According to r²SCAN on HSE06 geometries, P on Si's site in HfSiO4 (I41/amd) (charge 0, spin 1/2, about C2 symmetry, nucleus: Hf with 8 O at 2.11 to 2.30 Å, 3.01 Å from the atom with the most spin, mean of 2 alike) (remark: this charge is never the stable one; the isotropic part lacks core polarization) has an isotropic hyperfine coupling constant of ¹⁷⁷Hf of -4.21 MHz and a ¹⁷⁷Hf anisotropic hyperfine parameter b (A∥ = a + 2b) of 0.43 MHz.
At the ωB97M(2)//PBE0-D3(BJ) level, the gas-phase reaction SnF4 + NH3 → SnF3(NH2) + HF (remark: not checked against measurements; the saddle lies below the separated products; the reactants first form a complex; the barrier from the reactants' complex may be much higher) shows a ΔH^‡ at 298 K for one step, referenced to isolated reactants of -2.8 kJ/mol.
At the r²SCAN+rVV10 level, the ligand transfer F* + SiCl4 → Cl* + SiFCl3, which hands Cl to a top Ca atom (originally bonded to 7 F) on (111) CaF2 surface (1.52 nm² slab cell) (remark: not checked against measurements) shows an initial-state adsorption energy E_ads (negative values indicate binding) of -0.51 eV, an E_rxn, isolated reactants to isolated products of -0.73 eV, a reaction energy with products still adsorbed, relative to the separated reactants of -1.16 eV and a product desorption energy of 0.43 eV.
According to HSE06 on r²SCAN+rVV10 geometries, a vacuum-separated HfO2 (111) slab containing 3 cation layers and constructed from the monoclinic structure (space group P21/c) (49 Å² surface cell, 4 × (one O swapped for 2 F) on each of the top and bottom faces) (remark: not checked against measurements; the k-mesh can miss a band edge) has an electron affinity measured from the bulk EC to the mean of the two surface vacuum levels of 4.96 eV.
According to DFT (PBEsol), La on Al's site in a stack of amorphous Al2O3 between W(110) electrodes with 6.2 more O per nm² (2.9 Å from the electrode's outer plane at interface 1, at a site bonded to 4 O, 8.8×10¹³ per cm²) (remark: one site in one model) has a number of electrons donated to the metal gate by the defect, Bader partitioning of 0.30 and a QTAIM atomic charge of La of 2.03 e.
According to transition-state theory on rev-vdW-DF2//r²SCAN+rVV10, the reaction O-Ta(NMe2)4* + H2O → O-Ta(NMe2)3(OH)* + HNMe2 (co-reactant's ligand exchange; following O-H* + Ta(NMe2)5 → O-Ta(NMe2)4* + HNMe2; the grafted Ta is bonded to one O of the surface) on α-cristobalite SiO2(101) with 4.9 single Si-OH groups per nm² (in-plane supercell area 1.63 nm²) (remark: r2SCAN+rVV10 missed its lab check on barriers) has a log k (base 10, s⁻¹) referenced to the adsorbed state, T = 400 °C of 10.4.
According to rev-vdW-DF2, TiSi (210) (Pnma, orthorhombic) (outer planes as cut: Si2/Si2/Ti2/Ti2 at depths of 0.0/1.6/1.8/2.3 Å, axes: 6.5 × 3.6 × 5.0 Å) (remark: not checked against measurements) has a γ_surf (at mid-range chemical potentials) of 2.23 J m⁻², a γ_surf (Si-poor limit) of 2.37 J m⁻² and a γ_surf (Si-rich limit) of 2.08 J m⁻².
According to r²SCAN+rVV10, a surface Ir atom (bonded to 9 Ir, and to C of the adsorbate; 1.2 Å below the adsorbate-free surface's top heavy atom; one of 2 alike) beside reacted GaMe3 (split into CH3Ga (on Ir) and 2 × CH3 (on Ir)) on Ir(111) slab with a p(2×2) array of O adatoms in threefold fcc positions (¼ monolayer) (adsorbate coverage of 0.98 per nm²) (remark: other products may be lower) has an Ir-Ir bond length (min) of 2.70 Å, a length of the longest iridium–iridium bond of 2.76 Å and a d(Ir–C_ads) of 2.11 Å.
At the ωB97X-D3(BJ) level, gaseous Zr(NMe2)2⁺ (doublet, cation of: bis(dimethylamido)zirconium) shows a central atom–ligand distance d(Zr–N) of 1.947 Å and a N–Zr–N valence angle of 110 degrees.
At the ωB97M-V/SMD//B3LYP-D4 with 12 explicit outer waters level, the complexation of aqueous [NbO(OH)3(H2O)2] by H2O2 to form [NbO(O2)(OH)(H2O)3] with loss of H2O (ligand, in any protonation state: peroxide) (remark: not checked against measurements, and ωB97M-V/SMD's mean absolute error on binding constants is 1.8 log units) shows a log K at 25 °C of 7.1 and a standard Gibbs free energy change for the reaction at 25 °C of -40.8 kJ/mol.
According to RPBE on rescaled r²SCAN geometries, a N interstitial (N_i) in Pd2Si (P-62m, hexagonal) (in equilibrium with N2 at 1 bar, compound phases excluded) (remark: not checked against measurements) has a common logarithm of the equilibrium N-to-host atom ratio in solid solution at 100 °C of -34.5, a common logarithm of the equilibrium N-to-host atom ratio in solid solution at 400 °C of -21.1 and a common logarithm of the equilibrium N-to-host atom ratio in solid solution at 800 °C of -14.8.
According to r²SCAN-D4//ωB97X-D3(BJ), the gas-phase ion-pair formation e⁻ + AlF3(thf) → AlF2(thf)⁺ + F⁻ + e⁻ (thf: tetrahydrofuran) (remark: not checked against measurements) has a thermodynamic energy threshold E_thr at 0 K of 9.59 eV.